Q: What does SevenNet-0+D3(BJ) (machine-learned potential) give for HgZn3Se2Te2 [P3m1] (-1.5% uniaxial strain along [11-20]) (remark: without LO-TO splitting)?
A: The top optical phonon is 205 cm⁻¹.

Q: What does PBEsol give for LiAgS [F-43m] (remark: doubtful: the gap is so narrow that the bands may be inverted)?
A: The hole mass (harmonic mean over directions) is 0.140 m_e.